Relaxed structures from a DFT study of Cl substituting for Sc at the coincidence interface of Al3Sc(111) with N-terminated wurtzite AlN(000-1)

They can include metastable forms and reference structures, such as a clean host or a free molecule. Learned potentials proposed many of the starting structures, and made any amorphous part.

A slab (Al133ClN52Sc26, net moment 6.4 μB), relaxed in r2SCAN with the first 42 atoms held:
212
Lattice="11.5584 0 0 -5.7792 10.0099 0 0 0 37.7" pbc="T T F"
N 8.093 0.797 13.529
N -0.288 1.554 13.53
Al 9.463 2.091 13.466
N 9.018 3.924 13.533
N 5.02 0.044 13.587
N 2.839 2.342 13.647
N 5.932 3.157 13.574
N 0.586 4.606 13.583
N 3.678 5.422 13.57
N 6.767 6.238 13.65
N -1.651 6.96 13.588
N 1.432 7.695 13.643
N 4.521 8.515 13.576
N -3.883 9.276 13.588
Al 3.24 0.523 14.183
Al 6.345 1.363 14.18
Al 1.031 2.829 14.208
Al 4.173 3.673 14.19
Al 7.252 4.425 14.202
Al -1.172 5.153 14.186
Al 1.919 5.875 14.188
Al 4.947 6.727 14.184
Al -3.413 7.491 14.183
Al -0.34 8.261 14.179
Al 2.761 9.023 14.195
Al 5.872 9.765 14.184
Al -2.12 7.066 16.731
Al -3.563 9.593 16.725
Al -0.656 9.577 16.728
Al 6.552 2.018 16.8
Al 0.74 2.106 16.828
Sc 3.612 2.074 16.824
Al 5.075 4.538 16.765
Al 7.989 4.525 16.83
Al -0.712 4.599 16.801
Al 2.209 4.629 16.763
Sc 6.587 7.032 16.822
Sc 0.801 7.121 16.827
Al 3.72 7.064 16.758
Al 2.271 9.589 16.826
Al 5.16 9.605 16.795
Sc 9.444 2.069 16.915
N 3.24 0.551 6.542
N 4.124 3.631 6.534
N 1.892 5.927 6.54
N 5.008 6.716 6.501
N -3.433 7.481 6.542
N -0.328 8.248 6.52
N 6.351 1.312 6.553
N 0.997 2.846 6.59
N 7.237 4.399 6.554
N -1.214 5.17 6.566
N 2.786 9.017 6.559
N 5.895 9.795 6.616
Al 5.07 0.016 6.835
N 9.461 2.09 6.814
Al 0.518 4.604 6.849
Al -1.601 6.952 6.843
Al 4.616 8.488 6.845
Al 8.087 0.833 6.873
Al -0.296 1.562 6.86
Al 2.733 2.362 6.863
Al 5.918 3.053 6.857
Al 9.06 3.909 6.875
Al 3.72 5.473 6.853
Al 6.728 6.217 6.851
Al 1.393 7.744 6.859
Al -3.929 9.295 6.878
N 4.981 0.037 8.81
Al 9.452 2.083 8.833
N 2.843 2.329 8.798
N 5.895 3.166 8.797
N 0.59 4.684 8.816
N 3.657 5.402 8.799
N 6.806 6.215 8.793
N -1.682 6.985 8.814
N 1.465 7.715 8.797
N 4.523 8.494 8.816
N -3.842 9.263 8.815
N 8.103 0.757 8.889
N 8.976 3.917 8.889
N -0.308 1.581 8.966
Al 6.318 1.326 9.183
Al 1.042 2.874 9.185
Al -1.202 5.192 9.195
Al 5 6.709 9.203
Al -0.334 8.254 9.205
Al 5.893 9.766 9.171
Al 3.244 0.541 9.296
Al 4.125 3.629 9.287
Al 7.218 4.434 9.29
Al 1.899 5.936 9.291
Al -3.424 7.479 9.295
Al 2.779 8.988 9.296
N 6.309 1.343 11.149
N 3.227 0.55 11.217
N 1.07 2.87 11.162
N 4.128 3.632 11.203
N 7.208 4.443 11.202
N -1.182 5.19 11.159
N 1.904 5.94 11.21
N 5.007 6.704 11.169
N -3.436 7.475 11.218
N -0.318 8.253 11.18
N 2.762 8.981 11.209
N 5.908 9.738 11.151
Al 8.073 0.78 11.544
Al -0.274 1.557 11.458
N 9.448 2.096 11.456
Al 5.014 0.041 11.64
Al 9.009 3.948 11.551
Al 0.578 4.636 11.643
Al -1.644 6.965 11.643
Al 4.556 8.501 11.639
Al 2.809 2.349 11.678
Al 5.908 3.131 11.657
Al 3.682 5.429 11.652
Al 6.768 6.224 11.681
Al 1.436 7.714 11.678
Al -3.891 9.273 11.657
Sc 0.805 0.429 19.221
Al 3.676 0.389 19.169
Sc 6.567 0.366 19.222
Al 9.47 0.385 19.203
Al -0.662 2.933 19.205
Al 2.206 2.935 19.17
Al 5.119 2.896 19.152
Al 7.975 2.897 19.206
Sc -2.148 5.42 19.224
Al 0.766 5.409 19.152
Sc 3.669 5.41 19.225
Al 6.543 5.381 19.174
Al -3.548 7.926 19.17
Al -0.685 7.912 19.167
Al 2.255 7.909 19.171
Al 5.121 7.923 19.151
Sc -2.108 8.745 21.547
Al -0.655 1.238 21.565
Al 2.224 1.242 21.556
Al 5.114 1.232 21.552
Al 8.003 1.232 21.567
Al -2.115 3.747 21.569
Al 3.666 3.747 21.557
Sc 6.548 3.733 21.558
Sc 0.781 3.752 21.553
Al -3.561 6.242 21.564
Al -0.671 6.245 21.558
Al 2.233 6.242 21.562
Al 5.115 6.24 21.564
Al -4.995 8.748 21.556
Al 0.784 8.739 21.558
Sc 3.676 8.74 21.551
Al 0.778 2.075 23.92
Sc 3.666 2.076 23.913
Al 6.562 2.08 23.929
Sc 9.455 2.074 23.934
Al -0.658 4.571 23.937
Al 2.228 4.58 23.925
Al 5.11 4.58 23.925
Al 8.002 4.574 23.928
Al -2.107 7.076 23.919
Sc 0.788 7.075 23.928
Al 3.673 7.074 23.924
Sc 6.559 7.075 23.944
Al -3.561 9.58 23.902
Al -0.658 9.583 23.911
Al 2.233 9.579 23.932
Al 5.119 9.582 23.914
Al 3.667 0.386 26.233
Sc 0.777 0.395 26.276
Sc 6.568 0.418 26.264
Al 9.457 0.415 26.309
Al -0.681 2.899 26.325
Al 2.228 2.9 26.294
Al 5.125 2.935 26.273
Al 8.005 2.919 26.32
Sc -2.096 5.409 26.273
Al 0.784 5.418 26.304
Sc 3.656 5.422 26.309
Al 6.567 5.38 26.308
Al -3.542 7.903 26.291
Al -0.651 7.919 26.276
Al 2.218 7.915 26.309
Al 5.106 7.91 26.299
Al 5.002 1.307 28.448
Al -3.55 6.212 28.637
Al 0.793 8.653 28.621
Sc 3.666 8.748 28.645
Sc -2.077 8.789 28.627
Al 2.208 1.212 28.657
Al 8.16 1.337 28.652
Al -2.084 3.726 28.745
Sc 0.785 3.731 28.651
Al 3.675 3.761 28.669
Al 5.131 6.218 28.659
Al -0.603 6.325 28.656
Al -4.975 8.741 28.658
Al -0.665 1.232 28.808
Sc 6.535 3.7 28.796
Al 2.188 6.249 28.862
Al 6.459 0.538 30.488
Sc 3.869 1.931 30.935
Al -0.458 4.861 30.946
Al -2.144 6.884 30.872
Al 3.815 7.023 30.918
Al 0.922 1.958 30.995
Sc 6.622 6.927 30.998
Al 5.281 9.5 30.967
Al 2.307 4.395 31.095
Al -3.613 9.509 31.063
Al 4.917 4.611 31.153
Cl 0.947 5.382 32.765

A slab (Al133ClN52Sc26, net moment 5.3 μB), relaxed in r2SCAN with the first 42 atoms held:
212
Lattice="11.5584 0 0 -5.7792 10.0099 0 0 0 37.7" pbc="T T F"
N 8.093 0.797 13.529
N -0.288 1.554 13.53
Al 9.463 2.091 13.466
N 9.018 3.924 13.533
N 5.02 0.044 13.587
N 2.839 2.342 13.647
N 5.932 3.157 13.574
N 0.586 4.606 13.583
N 3.678 5.422 13.57
N 6.767 6.238 13.65
N -1.651 6.96 13.588
N 1.432 7.695 13.643
N 4.521 8.515 13.576
N -3.883 9.276 13.588
Al 3.24 0.523 14.183
Al 6.345 1.363 14.18
Al 1.031 2.829 14.208
Al 4.173 3.673 14.19
Al 7.252 4.425 14.202
Al -1.172 5.153 14.186
Al 1.919 5.875 14.188
Al 4.947 6.727 14.184
Al -3.413 7.491 14.183
Al -0.34 8.261 14.179
Al 2.761 9.023 14.195
Al 5.872 9.765 14.184
Al -2.12 7.066 16.731
Al -3.563 9.593 16.725
Al -0.656 9.577 16.728
Al 6.552 2.018 16.8
Al 0.74 2.106 16.828
Sc 3.612 2.074 16.824
Al 5.075 4.538 16.765
Al 7.989 4.525 16.83
Al -0.712 4.599 16.801
Al 2.209 4.629 16.763
Sc 6.587 7.032 16.822
Sc 0.801 7.121 16.827
Al 3.72 7.064 16.758
Al 2.271 9.589 16.826
Al 5.16 9.605 16.795
Sc 9.444 2.069 16.915
Cl -5.654 9.814 4.597
N -5.65 9.789 6.401
N 3.249 0.558 6.519
N 4.133 3.631 6.541
N 1.898 5.942 6.544
N 5.006 6.718 6.504
N -3.429 7.48 6.527
N -0.326 8.256 6.544
N 1.017 2.853 6.559
N 7.244 4.407 6.555
N -1.206 5.16 6.551
N 6.368 1.315 6.695
N 2.792 9.036 6.665
N 9.458 2.083 6.831
Al 2.758 2.309 6.834
Al 0.53 4.611 6.845
Al 6.727 6.223 6.846
Al 4.999 0.092 6.866
Al 8.113 0.786 6.884
Al -0.299 1.625 6.88
Al 5.928 3.071 6.885
Al 9.062 3.907 6.88
Al 3.723 5.471 6.861
Al -1.635 6.904 6.863
Al 1.488 7.78 6.88
Al 4.525 8.459 6.859
Al -3.812 9.318 6.853
N 2.847 2.36 8.803
N 5.892 3.195 8.814
N 0.594 4.665 8.814
N 3.66 5.427 8.806
N 6.824 6.211 8.787
N -1.667 7.007 8.803
N 1.416 7.69 8.811
N 4.618 8.516 8.806
N -3.897 9.26 8.781
N -0.777 10 8.829
N -0.262 1.534 8.866
Al 9.477 2.091 8.856
N 8.992 3.923 8.892
N 8.134 0.807 9.046
Al 6.319 1.336 9.134
Al 3.238 0.544 9.21
Al 1.06 2.863 9.197
Al -1.19 5.194 9.194
Al 5.027 6.719 9.206
Al 2.803 8.985 9.151
Al 4.122 3.649 9.296
Al 7.231 4.437 9.298
Al 1.892 5.927 9.298
Al -3.431 7.49 9.287
Al -0.327 8.248 9.304
Al 5.913 9.762 9.317
N 6.293 1.355 11.136
N 2.78 8.957 11.15
N 3.225 0.547 11.18
N 1.063 2.862 11.164
N 4.13 3.64 11.21
N 7.219 4.446 11.207
N -1.176 5.202 11.155
N 1.907 5.934 11.214
N 5.018 6.707 11.171
N -3.429 7.481 11.21
N -0.316 8.252 11.223
N 5.915 9.756 11.211
Al 8.098 0.788 11.341
N 9.485 2.11 11.447
Al 5.016 0.057 11.633
Al -0.253 1.567 11.564
Al 9.02 3.953 11.552
Al 0.581 4.638 11.645
Al 4.542 8.497 11.642
Al 2.818 2.344 11.659
Al 5.912 3.129 11.653
Al 3.686 5.433 11.653
Al 6.775 6.225 11.684
Al -1.643 6.966 11.661
Al 1.457 7.721 11.672
Al -3.869 9.278 11.669
Sc 0.805 0.429 19.223
Al 3.676 0.389 19.169
Sc 6.569 0.368 19.219
Al 9.471 0.386 19.203
Al -0.661 2.933 19.206
Al 2.207 2.935 19.172
Al 5.12 2.896 19.151
Al 7.976 2.897 19.206
Sc -2.148 5.42 19.224
Al 0.767 5.409 19.152
Sc 3.67 5.41 19.225
Al 6.543 5.382 19.173
Al -3.547 7.926 19.17
Al -0.683 7.912 19.168
Al 2.255 7.909 19.17
Al 5.121 7.924 19.15
Al 5.112 1.234 21.549
Sc -2.107 8.746 21.55
Al -0.653 1.24 21.568
Al 2.224 1.243 21.56
Al 8.005 1.233 21.565
Al -2.113 3.749 21.571
Al 3.666 3.746 21.559
Sc 6.548 3.734 21.557
Sc 0.781 3.754 21.552
Al -3.561 6.242 21.565
Al -0.671 6.245 21.554
Al 2.233 6.242 21.557
Al 5.118 6.24 21.566
Al -4.994 8.748 21.561
Al 0.784 8.741 21.551
Sc 3.677 8.74 21.551
Al 0.779 2.075 23.922
Sc 3.668 2.078 23.922
Al 6.563 2.085 23.932
Sc 9.456 2.075 23.938
Al -0.661 4.571 23.937
Al 2.23 4.58 23.924
Al 5.114 4.58 23.925
Al 8.006 4.575 23.93
Al -2.112 7.071 23.916
Sc 0.784 7.077 23.911
Al 3.68 7.069 23.914
Al -3.56 9.58 23.909
Al -0.659 9.586 23.908
Al 2.233 9.583 23.922
Al 5.121 9.581 23.918
Sc 6.564 7.072 23.951
Al 3.661 0.389 26.249
Al -0.673 7.913 26.246
Sc 0.779 0.405 26.272
Sc 6.571 0.421 26.256
Al 9.466 0.421 26.302
Al -0.683 2.9 26.34
Al 2.228 2.903 26.298
Al 5.124 2.936 26.284
Al 8.005 2.926 26.323
Sc -2.104 5.406 26.284
Al 0.789 5.418 26.286
Sc 3.679 5.418 26.295
Al 6.569 5.385 26.333
Al -3.549 7.9 26.316
Al 2.241 7.909 26.258
Al 5.117 7.913 26.304
Al 4.997 1.301 28.474
Al 0.781 8.655 28.467
Sc 0.794 3.744 28.646
Al -0.635 6.269 28.626
Sc 3.635 8.76 28.629
Al 2.217 1.205 28.68
Al 8.18 1.357 28.662
Al 3.671 3.79 28.701
Al -3.585 6.226 28.743
Al 2.262 6.25 28.692
Al -4.977 8.705 28.66
Sc -2.052 8.762 28.656
Al -0.649 1.204 28.835
Sc 6.536 3.681 28.767
Al -2.089 3.776 28.824
Al 5.166 6.258 28.79
Al 6.456 0.387 30.468
Al -2.132 6.934 30.893
Sc 0.785 7.319 30.941
Al 5.279 9.348 30.913
Al 0.941 1.969 31.048
Sc 3.851 2.007 30.955
Al -0.509 4.759 31.01
Al 3.724 7.034 30.976
Al -3.654 9.482 31.003
Al 4.951 4.646 31.056
Al 2.253 4.634 31.151

A slab (Al133ClN52Sc26, net moment 6.4 μB), relaxed in r2SCAN with the first 42 atoms held:
212
Lattice="11.5584 0 0 -5.7792 10.0099 0 0 0 37.7" pbc="T T F"
N 8.093 0.797 13.529
N -0.288 1.554 13.53
Al 9.463 2.091 13.466
N 9.018 3.924 13.533
N 5.02 0.044 13.587
N 2.839 2.342 13.647
N 5.932 3.157 13.574
N 0.586 4.606 13.583
N 3.678 5.422 13.57
N 6.767 6.238 13.65
N -1.651 6.96 13.588
N 1.432 7.695 13.643
N 4.521 8.515 13.576
N -3.883 9.276 13.588
Al 3.24 0.523 14.183
Al 6.345 1.363 14.18
Al 1.031 2.829 14.208
Al 4.173 3.673 14.19
Al 7.252 4.425 14.202
Al -1.172 5.153 14.186
Al 1.919 5.875 14.188
Al 4.947 6.727 14.184
Al -3.413 7.491 14.183
Al -0.34 8.261 14.179
Al 2.761 9.023 14.195
Al 5.872 9.765 14.184
Al -2.12 7.066 16.731
Al -3.563 9.593 16.725
Al -0.656 9.577 16.728
Al 6.552 2.018 16.8
Al 0.74 2.106 16.828
Sc 3.612 2.074 16.824
Al 5.075 4.538 16.765
Al 7.989 4.525 16.83
Al -0.712 4.599 16.801
Al 2.209 4.629 16.763
Sc 6.587 7.032 16.822
Sc 0.801 7.121 16.827
Al 3.72 7.064 16.758
Al 2.271 9.589 16.826
Al 5.16 9.605 16.795
Sc 9.444 2.069 16.915
N 3.24 0.551 6.542
N 4.124 3.631 6.534
N 1.892 5.927 6.54
N 5.008 6.716 6.501
N -3.433 7.481 6.542
N -0.328 8.248 6.52
N 6.351 1.312 6.553
N 0.998 2.846 6.588
N 7.237 4.399 6.554
N -1.213 5.17 6.566
N 2.786 9.017 6.56
N 5.895 9.795 6.614
Al 5.07 0.016 6.835
N 9.461 2.09 6.814
Al 0.519 4.604 6.849
Al -1.601 6.952 6.843
Al 4.616 8.488 6.845
Al 8.087 0.833 6.873
Al -0.296 1.562 6.859
Al 2.733 2.363 6.863
Al 5.918 3.054 6.857
Al 9.06 3.909 6.875
Al 3.721 5.473 6.853
Al 6.728 6.217 6.851
Al 1.393 7.744 6.859
Al -3.929 9.295 6.877
N 4.981 0.037 8.81
Al 9.453 2.083 8.832
N 2.842 2.329 8.798
N 5.895 3.166 8.797
N 0.591 4.683 8.816
N 3.657 5.402 8.799
N 6.806 6.215 8.793
N -1.682 6.985 8.814
N 1.465 7.715 8.797
N 4.523 8.494 8.816
N -3.842 9.263 8.815
N 8.104 0.757 8.889
N 8.976 3.917 8.889
N -0.307 1.581 8.964
Al 6.319 1.326 9.183
Al 1.042 2.874 9.187
Al -1.202 5.192 9.194
Al 5.001 6.709 9.203
Al -0.334 8.254 9.205
Al 5.893 9.767 9.173
Al 3.244 0.541 9.295
Al 4.125 3.63 9.287
Al 7.218 4.434 9.29
Al 1.899 5.936 9.291
Al -3.424 7.479 9.295
Al 2.779 8.988 9.295
N 6.309 1.343 11.149
N 3.227 0.55 11.217
N 1.07 2.87 11.162
N 4.128 3.632 11.203
N 7.208 4.443 11.202
N -1.182 5.19 11.159
N 1.904 5.939 11.21
N 5.007 6.704 11.169
N -3.436 7.475 11.218
N -0.317 8.253 11.18
N 2.762 8.981 11.209
N 5.908 9.738 11.151
Al 8.073 0.78 11.544
Al -0.273 1.557 11.463
N 9.449 2.096 11.456
Al 5.015 0.04 11.64
Al 9.009 3.947 11.551
Al 0.578 4.636 11.643
Al -1.644 6.965 11.643
Al 4.556 8.501 11.639
Al 2.809 2.349 11.679
Al 5.908 3.13 11.657
Al 3.682 5.429 11.652
Al 6.768 6.224 11.681
Al 1.436 7.714 11.678
Al -3.891 9.273 11.657
Al 0.766 5.407 19.149
Sc 0.807 0.429 19.222
Al 3.676 0.388 19.168
Sc 6.567 0.368 19.221
Al 9.471 0.384 19.201
Al -0.661 2.932 19.203
Al 2.207 2.934 19.17
Al 5.12 2.896 19.151
Al 7.976 2.897 19.204
Sc -2.148 5.42 19.223
Sc 3.67 5.409 19.225
Al 6.543 5.384 19.173
Al -3.549 7.926 19.17
Al -0.683 7.913 19.167
Al 2.256 7.91 19.169
Al 5.122 7.923 19.151
Sc 0.78 3.754 21.547
Sc -2.109 8.744 21.548
Sc 3.679 8.739 21.549
Al -0.653 1.239 21.566
Al 2.226 1.243 21.562
Al 5.113 1.232 21.556
Al 8.003 1.232 21.567
Al -2.116 3.748 21.568
Al 3.666 3.744 21.563
Sc 6.549 3.736 21.554
Al -3.562 6.242 21.56
Al -0.671 6.246 21.553
Al 2.233 6.242 21.556
Al 5.118 6.239 21.562
Al -4.993 8.748 21.559
Al 0.784 8.743 21.555
Al 0.783 2.072 23.917
Sc 3.671 2.073 23.934
Al 6.562 2.085 23.933
Sc 9.453 2.075 23.933
Al -0.662 4.573 23.926
Al 2.232 4.577 23.916
Al 5.115 4.57 23.928
Al 8.003 4.572 23.929
Al -2.11 7.072 23.917
Sc 0.783 7.079 23.911
Al 3.679 7.072 23.914
Sc 6.565 7.072 23.941
Al -3.553 9.58 23.915
Al -0.66 9.587 23.913
Al 2.23 9.586 23.916
Al 5.121 9.579 23.917
Sc 0.791 0.393 26.27
Al 3.673 0.392 26.292
Sc 6.566 0.428 26.264
Al 9.462 0.409 26.287
Al -0.679 2.889 26.306
Al 2.231 2.899 26.296
Al 5.123 2.923 26.314
Al 7.996 2.924 26.312
Sc -2.101 5.405 26.286
Al 0.792 5.421 26.271
Sc 3.674 5.409 26.289
Al 6.562 5.377 26.312
Al -3.54 7.909 26.305
Al -0.675 7.924 26.255
Al 2.246 7.922 26.25
Al 5.119 7.907 26.295
Al 0.795 8.68 28.479
Al 4.992 1.309 28.626
Sc 0.784 3.751 28.567
Al -0.629 6.251 28.634
Al -4.985 8.719 28.646
Sc 3.638 8.756 28.647
Al -0.655 1.221 28.708
Al 8.134 1.323 28.651
Al -3.533 6.195 28.669
Al 2.244 6.247 28.661
Al 5.099 6.209 28.684
Sc -2.056 8.742 28.677
Al 2.224 1.246 28.792
Al -2.074 3.725 28.803
Al 3.648 3.73 28.804
Sc 6.557 3.715 28.773
Al 6.544 0.324 30.453
Al -2.12 6.803 30.929
Al 0.643 2.045 30.959
Al -0.437 4.655 31.048
Al 2.234 4.698 31.023
Al 3.732 7.003 30.995
Sc 6.587 6.95 31
Sc 0.791 7.314 30.983
Al -3.678 9.519 30.967
Al 5.25 9.54 30.973
Al 4.938 4.61 31.064
Cl 0.752 9.365 32.529

A slab (Al133ClN52Sc26, net moment 6.4 μB), relaxed in r2SCAN with the first 42 atoms held:
212
Lattice="11.5584 0 0 -5.7792 10.0099 0 0 0 37.7" pbc="T T F"
N 8.093 0.797 13.529
N -0.288 1.554 13.53
Al 9.463 2.091 13.466
N 9.018 3.924 13.533
N 5.02 0.044 13.587
N 2.839 2.342 13.647
N 5.932 3.157 13.574
N 0.586 4.606 13.583
N 3.678 5.422 13.57
N 6.767 6.238 13.65
N -1.651 6.96 13.588
N 1.432 7.695 13.643
N 4.521 8.515 13.576
N -3.883 9.276 13.588
Al 3.24 0.523 14.183
Al 6.345 1.363 14.18
Al 1.031 2.829 14.208
Al 4.173 3.673 14.19
Al 7.252 4.425 14.202
Al -1.172 5.153 14.186
Al 1.919 5.875 14.188
Al 4.947 6.727 14.184
Al -3.413 7.491 14.183
Al -0.34 8.261 14.179
Al 2.761 9.023 14.195
Al 5.872 9.765 14.184
Al -2.12 7.066 16.731
Al -3.563 9.593 16.725
Al -0.656 9.577 16.728
Al 6.552 2.018 16.8
Al 0.74 2.106 16.828
Sc 3.612 2.074 16.824
Al 5.075 4.538 16.765
Al 7.989 4.525 16.83
Al -0.712 4.599 16.801
Al 2.209 4.629 16.763
Sc 6.587 7.032 16.822
Sc 0.801 7.121 16.827
Al 3.72 7.064 16.758
Al 2.271 9.589 16.826
Al 5.16 9.605 16.795
Sc 9.444 2.069 16.915
N 3.24 0.551 6.542
N 4.124 3.631 6.534
N 1.892 5.927 6.54
N 5.008 6.716 6.5
N -3.433 7.481 6.542
N -0.329 8.248 6.52
N 6.351 1.312 6.553
N 0.997 2.846 6.59
N 7.237 4.4 6.554
N -1.214 5.17 6.565
N 2.786 9.017 6.56
N 5.895 9.795 6.615
Al 5.069 0.016 6.835
N 9.461 2.09 6.814
Al 0.518 4.605 6.849
Al -1.602 6.952 6.842
Al 4.616 8.488 6.845
Al 8.087 0.833 6.873
Al -0.296 1.562 6.859
Al 2.733 2.363 6.863
Al 5.917 3.054 6.857
Al 9.059 3.91 6.875
Al 3.72 5.474 6.853
Al 6.728 6.217 6.851
Al 1.393 7.745 6.859
Al -3.929 9.295 6.878
N 4.981 0.037 8.81
Al 9.452 2.083 8.832
N 2.842 2.329 8.798
N 5.895 3.166 8.797
N 0.59 4.684 8.816
N 3.656 5.402 8.799
N 6.806 6.215 8.793
N -1.682 6.985 8.814
N 1.465 7.715 8.797
N 4.523 8.494 8.816
N -3.843 9.263 8.815
N 8.103 0.757 8.889
N 8.975 3.917 8.888
N -0.308 1.581 8.966
Al 6.318 1.327 9.183
Al 1.042 2.875 9.186
Al -1.202 5.192 9.195
Al 5 6.709 9.203
Al -0.335 8.254 9.205
Al 5.893 9.767 9.172
Al 3.244 0.542 9.295
Al 4.125 3.63 9.287
Al 7.218 4.434 9.29
Al 1.899 5.936 9.291
Al -3.425 7.479 9.295
Al 2.778 8.988 9.295
N 6.309 1.343 11.149
N 3.227 0.55 11.217
N 1.07 2.87 11.162
N 4.128 3.632 11.203
N 7.208 4.443 11.202
N -1.182 5.19 11.159
N 1.904 5.94 11.21
N 5.007 6.704 11.169
N -3.436 7.475 11.218
N -0.318 8.253 11.18
N 2.762 8.982 11.209
N 5.908 9.738 11.151
Al 8.073 0.78 11.544
Al -0.274 1.557 11.459
N 9.448 2.096 11.456
Al 5.014 0.041 11.64
Al 9.009 3.948 11.551
Al 0.577 4.636 11.643
Al -1.644 6.965 11.643
Al 4.556 8.501 11.639
Al 2.809 2.349 11.678
Al 5.908 3.131 11.656
Al 3.681 5.429 11.652
Al 6.768 6.224 11.681
Al 1.435 7.714 11.678
Al -3.891 9.273 11.656
Sc 0.805 0.428 19.221
Al 3.676 0.389 19.168
Sc 6.568 0.368 19.218
Al 9.471 0.385 19.203
Al -0.663 2.932 19.207
Al 2.206 2.934 19.171
Al 5.119 2.896 19.151
Al 7.976 2.898 19.205
Sc -2.148 5.42 19.224
Al 0.766 5.408 19.152
Sc 3.67 5.41 19.224
Al 6.543 5.382 19.173
Al -3.547 7.926 19.17
Al -0.683 7.912 19.168
Al 2.255 7.909 19.17
Al 5.121 7.923 19.151
Al 5.113 1.233 21.547
Sc -2.106 8.745 21.549
Al -0.654 1.239 21.567
Al 2.224 1.242 21.554
Al 8.006 1.234 21.564
Al 3.667 3.747 21.557
Sc 6.548 3.733 21.557
Al -2.115 3.751 21.572
Sc 0.782 3.754 21.553
Al -3.561 6.242 21.566
Al -0.671 6.245 21.553
Al 2.234 6.241 21.557
Al 5.117 6.24 21.565
Al -4.995 8.746 21.56
Al 0.784 8.741 21.551
Sc 3.675 8.739 21.553
Al 0.781 2.071 23.914
Sc 3.67 2.073 23.912
Al 6.564 2.082 23.932
Sc 9.457 2.076 23.941
Al -0.664 4.576 23.932
Al 2.231 4.578 23.928
Al 5.114 4.58 23.924
Al 8.003 4.575 23.931
Al -2.115 7.072 23.917
Sc 0.783 7.078 23.911
Al 3.679 7.069 23.918
Al -3.56 9.575 23.905
Al -0.658 9.584 23.91
Al 2.233 9.582 23.926
Al 5.117 9.577 23.919
Sc 6.559 7.072 23.957
Al 3.66 0.384 26.246
Sc 0.783 0.4 26.251
Sc 6.574 0.418 26.261
Al 9.471 0.419 26.313
Al -0.674 2.906 26.332
Al 2.237 2.896 26.291
Al 5.127 2.932 26.269
Al 8.006 2.927 26.326
Sc -2.11 5.407 26.28
Al 0.789 5.432 26.29
Sc 3.684 5.417 26.298
Al 6.567 5.388 26.343
Al -3.552 7.901 26.324
Al -0.672 7.909 26.253
Al 2.247 7.912 26.264
Al 5.12 7.916 26.323
Al 4.991 1.3 28.463
Al 0.789 8.646 28.474
Sc 0.807 3.755 28.638
Al -0.642 6.263 28.616
Al 2.203 1.2 28.662
Al 8.182 1.36 28.665
Al 3.661 3.76 28.651
Al 2.248 6.253 28.66
Al -4.983 8.716 28.692
Sc -2.055 8.76 28.677
Sc 3.641 8.761 28.683
Al -0.647 1.235 28.751
Sc 6.525 3.675 28.766
Al -2.091 3.777 28.813
Al 5.14 6.24 28.802
Al 7.96 6.225 28.751
Al 6.457 0.395 30.46
Sc 3.841 2.008 30.928
Al -2.127 6.895 30.893
Sc 0.783 7.298 30.938
Al 5.233 9.569 30.89
Al 0.901 2.007 31.043
Al -0.501 4.725 31.009
Al 3.718 7.094 31.032
Al -3.66 9.556 30.997
Al 4.989 4.612 31.069
Al 2.266 4.655 31.106
Cl 5.334 6.34 32.635
